First-principles data

Formula & Case & Method & Remark & Result \\
\hline
amorphous SiO2 with 4.1 OH per nm² & band of the symmetric C-H stretch of CH3 bonded to Si (3 modes per cell) at the reacting site after the step O-H* + SiMe3Cl → O-SiMe3* + HCl, 1.5 nm² cell & r2SCAN+rVV10 & such values missed their lab check in r2SCAN+rVV10; one small patch, and a learned potential made the glass; the product may have lower forms & ν̃_harm of the band's lowest-wavenumber component 2994 cm⁻¹; harmonic vibrational frequency of the band's highest mode 3018 cm⁻¹ \\
hydrogen-terminated silicon (111) with one hydrogen atom on every surface atom & band of the antisymmetric C-H stretch of CH3 bonded to N (6 modes per cell) at the reacting site after the step Si-H* + Hf(NEtMe)4 → Si-Hf(NEtMe)3* + HNEtMe, 1.2 nm² cell & r2SCAN+rVV10 & the product may have lower forms & ν̃_harm of the band's lowest-wavenumber component 2998 cm⁻¹; harmonic vibrational frequency of the band's highest mode 3020 cm⁻¹; harmonic wavenumber ν̃ probed by a surface-normal electric field 3002 cm⁻¹; harmonic vibrational wavenumber for polarisation in the surface plane 3015 cm⁻¹ \\